Computed values

KCr5S8 (C2/m), neutral missing sulfur atom (VS) (site 2 of 4), 28-atom supercell by hybrid DFT (HSE06) (remark: not the ground state) -> computed E_LUMO − E_HOMO 0.312 eV, net magnetic moment of the simulation cell (spin only) 30 μ_B, largest local magnetic moment (spin contribution) 3.135 μ_B
Ga4N3As (Pm), substitutional antimony impurity at the arsenic site (SbAs), 1 out of 4 by r2SCAN+rVV10 -> computed E_LUMO − E_HOMO 0.000 eV